First-principles data

DFT-LDA gives CsKGe2As2 in P3m1, trigonal (remark: doubtful: the gap is so narrow that the bands may be inverted) a conduction-band effective mass of 0.54 m₀.
r²SCAN+D3(BJ) gives Cs6GaBAs4 in C2 a conduction-band effective mass of 0.37 m₀.
DFT (r2SCAN) gives MgCdZn2S4 in I-42m (+1.5% biaxial strain in the (001) plane) a conduction-band effective mass of 0.21 m₀.
OFR2 gives Sr4MgSe5 in I4/mmm, tetragonal a conduction-band effective mass of 0.43 m₀.
r²SCAN+rVV10 gives Cs2Rb2NiPdSe4 in Pmm2 a conduction-band effective mass of 0.80 m₀.
DFT (r2SCAN) predicts that Sn2Pb3STe4 in C2/m, monoclinic (remark: doubtful) has a conduction-band effective mass of 0.16 m₀.
hybrid DFT (HSE06) predicts that scheelite-type yttrium orthovanadate in I41/a, tetragonal (uniaxial strain ε = -1.5% along [001]) (remark: doubtful) has a conduction-band effective mass of 2.97 m₀.
rev-vdW-DF2 gives Ge2Bi2S2Te3 in R3m, rhombohedral (biaxially strained by +1.6% in the (0001) plane, cell otherwise fixed) (remark: doubtful) a conduction-band effective mass of 0.22 m₀.
HSE06+D3(BJ) gives C4H5N3O5 in P-1, triclinic (-1.2% isotropic strain within the (001) plane) (remark: doubtful) a conduction-band effective mass of 3.70 m₀.
mTASK gives CuInSiTe4 in I-4 a conduction-band effective mass of 0.26 m₀.
MGGAC gives Al2Se3S2 in Cm a conduction-band effective mass of 0.72 m₀.
hybrid DFT (HSE06) predicts that GaAl4P4As in R3m (+2.4% shear strain between [0001] and [11-20]) has a conduction-band effective mass of 0.33 m₀.
SCAN+rVV10 gives C6H8O4 in P1 (+3.6% biaxial strain in the (010) plane, other dimensions held) (remark: doubtful) a conduction-band effective mass of 3.02 m₀.
DFT-LDA predicts that LaSH in P-6m2, hexagonal (at a pressure of 6 GPa) has a conduction-band effective mass of 0.34 m₀.
hybrid DFT (HSE06) predicts that SrCu2O2 in I41/amd, tetragonal (uniaxial strain ε = +2.25% along [110]) has a conduction-band effective mass of 0.37 m₀.
DFT (PBEsol) predicts that MgZn5Se2Te4 in P3m1 (+2.4% biaxial strain in the (0001) plane) has a conduction-band effective mass of 0.11 m₀.
DFT (r2SCAN) predicts that Sc2GeO5 in C2/c has a conduction-band effective mass of 0.99 m₀.
DFT (PBEsol) predicts that BeZn4Se4Te in R3m, rhombohedral has a conduction-band effective mass of 0.11 m₀.
hybrid DFT (HSE06) predicts that Ba3Mg2Cu2Bi4 in P-3m1, trigonal has a conduction-band effective mass of 0.04 m₀.
mBJ predicts that orthorhombic MgSiN2 in Pna21 (+0.8% uniaxial strain along [001]) has a conduction-band effective mass of 0.39 m₀.
hybrid DFT (HSE06) gives orthorhombic tridymite (silica) in C2221, orthorhombic (+3.6% shear deformation between [001] and [100]) a conduction-band effective mass of 0.56 m₀. Experiment gives SiO2 (amorphous) an electron mass of 0.5 m_e (film, tunnelling effective mass, thermally grown thin oxide, Fowler-Nordheim tunnelling).
v2-sregTM predicts that Sn3PtS3Se5 in P3m1, trigonal has a conduction-band effective mass of 0.51 m₀.
WC gives Li2O in Pnma a conduction-band effective mass of 0.80 m₀.
DFT (PBEsol) predicts that KAg2PCl6 in R3, rhombohedral has a conduction-band effective mass of 1.19 m₀.
DFT (r2SCAN) predicts that K2HfCu2S4 in C2/m (remark: doubtful: the gap is so narrow that the bands may be inverted) has a conduction-band effective mass of 0.48 m₀.
r²SCAN+D3(BJ) predicts that hafnium trisulfide in P21/m, monoclinic (uniaxial strain ε = +1.5% along [100]) has a conduction-band effective mass of 0.65 m₀.
DFT (PBEsol) gives Mg7SnO8 in R-3m, rhombohedral a conduction-band effective mass of 0.76 m₀.
DFT (PBEsol) gives MgGaF5 in P-1 a conduction-band effective mass of 0.62 m₀.
rev-vdW-DF2 gives AlB3N4 in Cm, monoclinic a conduction-band effective mass of 0.70 m₀.
AM05 gives KTlBa2Br6 in R3, rhombohedral a conduction-band effective mass of 1.24 m₀.
hybrid DFT (HSE06) predicts that La2AgAuO4 in P-1, triclinic (uniaxial strain ε = +1% along [010]) has a conduction-band effective mass of 0.59 m₀.
SCAN gives wurtzite-derived Mg2PN3 (biaxially strained by +2.4% in the (100) plane, cell otherwise fixed) a conduction-band effective mass of 0.38 m₀.